Simulation summary

Q: What does r²SCAN give for Np$_6$PuO$_{12}$ (R$\bar{3}$)?
A: The volume is 15.3 Å³ per atom.

Q: What does r²SCAN+U give for MnCr$_2$TaO$_8$ (Cmmm)?
A: The volume is 10.1 Å³ per atom.

Task: estimate the r²SCAN result for AgAu$_3$Ga$_2$ (C2/c).
Answer: volume 17.9 Å³ per atom

Task: estimate the r²SCAN result for ScRuRhGa (F$\bar{4}$3m).
Answer: volume 14.8 Å³ per atom